Computed values

SiSn (P-6m2)
functional: r2SCAN meta-GGA
volume: 27.1 Å³ per atom

trimanganese silicide (Fm3̄m)
functional: MN15-L
net moment: 2.18 μB per atom

CaIrNiSi₂ (I4̄m2)
functional: HSE06 hybrid DFT
calculated band gap: 0.00 eV

W₃Cr₅ (P4/mmm)
functional: HSE06 hybrid DFT
density of states within about 0.2 eV of the Fermi level: 0.425 states/eV per atom

AlIn2Te2S2 (Cm)
functional: BEEF-vdW
density of states within about 0.2 eV of the Fermi level: 0.293 states/eV per atom

LuCuOTe (P4/nmm)
functional: HSE06 hybrid DFT
calculated smallest direct gap: 2.480 eV
hole mass (harmonic mean over directions): 0.410 m_e
shear modulus (Hill average): 36.68 GPa
Young's modulus (Hill average): 95.76 GPa
elastic constant C11: 170.4 GPa
elastic constant C12: 45.36 GPa

TaMoSSe₃ (P3m1)
functional: DFT-LDA
remark: doubtful: it includes the strain energy of another functional's geometry
energy of formation: -0.87 eV per atom

InB₂N₂P (I4̄m2)
functional: HSE06 hybrid DFT
calculated band gap: 1.01 eV

NiPt₅Fe₂ (I4/mmm), ε_biax = -2.4% in the (001) plane
functional: DFT (PBEsol)
net moment: 1.08 μB per atom

CoZnSi (P2₁/m)
functional: DFT (PBEsol)
lowest optical phonon at the zone centre (negative if imaginary): 110.1 cm⁻¹
electron-phonon coupling constant λ: 0.235
electrons' mean free path at 300 K: 8.632 nm

Ti₂CuAg₃ (P6̄m2)
functional: DFT (PBEsol)
calculated band gap: 0.00 eV

Cs₂HgPo₂ (C2/m)
functional: DFT (PBEsol)
remark: without LO-TO splitting
top optical phonon: 170 cm⁻¹